[r2SCAN+rVV10] clean rutile TiO2(110) surface, top Ti atom (originally bonded to 5 O) carrying 1 SCH3 (the surface has 1 H on its O atoms), 1.15 nm² surface cell (remark: sensitive to the slab's thickness): Bader charge of the Ti atom = 2.25 e, total Bader charge on the ligands = -0.38 e, Δz(Ti), outward positive = 0.39 angstrom, shortest titanium–surface bond length = 1.95 angstrom, residual coordination number of the Ti atom to the surface = 5